Simulation summary

According to r²SCAN+rVV10, Fm-3m ZrO$_{2}$(110) deposited on Cm ScAl$_{3}$N$_{4}$(010) [wurtzite (11-20)] has a work of separation per unit area of 2.12 J/m^2, a shortest nearest-neighbour distance across the interface of 1.76 Å and a dipole potential step across the interface of -0.91 eV.

According to r²SCAN+rVV10 with HSE06 band edges, a P4/nmm Ta$_{2}$Se(001)/F-43m CuBr(110) stack (remark: this method failed a lab check: a barrier's change between two metals on one substrate) has an E$_{c}$ − E$_{F}$ at the interface of 0.77 eV and an E$_{F}$ − E$_{v}$ at the interface of 1.42 eV.

At the HSE06 + spin-orbit coupling level, the GaN/In$_{0.0625}$Al$_{0.5625}$Ga$_{0.375}$N interface, (10−10) orientation, at the in-plane lattice constant of GaN shows a conduction band discontinuity ΔE$_{c}$ (positive if higher in In$_{0.0625}$Al$_{0.5625}$Ga$_{0.375}$N) of 0.371 eV, a theoretical E$_{g}$(GaN) of 3.222 eV and a theoretical E$_{g}$(In$_{0.0625}$Al$_{0.5625}$Ga$_{0.375}$N) of 3.812 eV.

According to r²SCAN+rVV10, R-3m Sb(0001) deposited on P4$_{1}$2$_{1}$2 TeO$_{2}$(101) has a shortest nearest-neighbour distance across the interface of 3.28 Å and a dipole potential step across the interface of -0.05 eV.